compound	symmetry	system	functional	result	observed
CaTiFe4P4	Amm2	-	r2SCAN+rVV10	E<sub>form</sub> -0.64 eV/atom	-
ZrCoAs	R3m	wavelength: 633, thickness: 10	DFT-r2SCAN	reflectance (633 nm) 48 %; localised surface plasmon Q factor (−ε<sub>1</sub>/ε<sub>2</sub>) for 633 nm light 0.00; color coordinate L* 76; colour coordinate a* -1; CIE b* 0.00; chroma √(a*² + b*²) 1	-
rhombohedral Gd<sub>2</sub>RhPd<sub>3</sub>Sn<sub>2</sub>	R3m, No. 160	-	DFT-PBE	E<sub>form</sub> -0.79 eV/atom	-
FeZrF6	P-1	-	r2SCAN+U	D<sub>calc</sub> 3.51 g/cm³; formation energy with respect to competing phases 20 meV atom⁻¹	-
rhombohedral NaAs<sub>2</sub>O<sub>3</sub>Cl	R3m, No. 160	-	r2SCAN+rVV10	net spin moment 0.00 Bohr magnetons per atom	-
monoclinic Ca<sub>2</sub>RhOsO<sub>6</sub>	P2<sub>1</sub>/c, No. 14	-	DFT-r2SCAN	maximum local magnetic moment 1.23 μB; magnetization 0.00 T; magnetic energy difference ΔE = E<sub>other</sub> − E<sub>FM</sub> (lowest-energy other order) -8.2 meV per magnetic atom	-
Rb2MgVF6	Pmma	-	DFT-r2SCAN	computed E<sub>g</sub> (direct) 2.51 eV	-
defect stannite zinc indium selenide	I-42m, No. 121	-	DFT-r2SCAN	E<sub>form</sub> -0.76 eV/atom	-
rhombohedral calcium manganate	R-3c, No. 167	-	r2SCAN+U	net spin moment 0.00 Bohr magnetons per atom	-
tetragonal germania	I-4m2, No. 119	-	DFT-PBE	D<sub>calc</sub> 2.24 g/cm³; formation energy with respect to competing phases 43 meV atom⁻¹; energy of cohesion 4.88 eV/atom	GeO2 (phase not stated): density 4.28 g/cm³, cohesive energy 5.01 eV per atom (heats of formation)
tetragonal rubidium tetrafluoroaluminate	P4/mbm, No. 127	-	r2SCAN+rVV10	bulk modulus B 57 GPa	-
tetragonal cuprous sulfide	P42<sub>1</sub>2, No. 90	-	r2SCAN+rVV10	net spin moment 0.00 Bohr magnetons per atom	-
orthorhombic ScMn<sub>2</sub>	Ama2, No. 40	-	DFT-r2SCAN	E<sub>form</sub> -0.13 eV/atom	-
tetragonal barium metatantalate	P4/mmm, No. 123	-	DFT-r2SCAN	cell volume per atom 14.2 Å3/atom	-
cubic MgCoRh<sub>2</sub>	Fm-3m, No. 225	-	DFT-r2SCAN	D<sub>calc</sub> 8.72 g/cm³; formation energy with respect to competing phases 44 meV atom⁻¹; energy of cohesion 4.54 eV/atom; density of states at the Fermi energy 0.95 per eV per atom	-
orthorhombic CsCuO	Cmcm, No. 63	-	r2SCAN+rVV10	net spin moment 0.00 Bohr magnetons per atom	-
hexagonal YNi<sub>3</sub>Sn<sub>2</sub>	P6/mmm, No. 191	-	DFT-r2SCAN	E<sub>form</sub> -0.31 eV/atom	-
tetragonal La<sub>5</sub>Pt<sub>2</sub>As	I4/mcm, No. 140	-	DFT-PBE	net spin moment 0.00 Bohr magnetons per atom	-
tetragonal RbFe(CO<sub>3</sub>)<sub>2</sub>	P-42<sub>1</sub>m, No. 113	-	DFT-r2SCAN	E<sub>form</sub> -1.60 eV/atom	-
monoclinic Ca<sub>2</sub>Fe<sub>5</sub>O<sub>10</sub>	C2/m, No. 12	-	r2SCAN+U+rVV10	E<sub>form</sub> -1.98 eV/atom	-
cubic lithium thioantimonate	P-43n, No. 218	-	DFT-r2SCAN	D<sub>calc</sub> 2.61 g/cm³; energy of cohesion 3.31 eV/atom	-
monoclinic lithium cobalt arsenate	Pc, No. 7	-	DFT-PBE	D<sub>calc</sub> 3.68 g/cm³; formation energy with respect to competing phases 99 meV atom⁻¹; energy of cohesion 4.47 eV/atom	-
rhombohedral Zr<sub>2</sub>Co<sub>3</sub>Si	R-3m, No. 166	-	DFT-r2SCAN	E<sub>form</sub> -0.47 eV/atom	-
Ba3AsAt3	I4132	-	DFT-r2SCAN	D<sub>calc</sub> 5.43 g/cm³; formation energy with respect to competing phases 0 meV atom⁻¹	-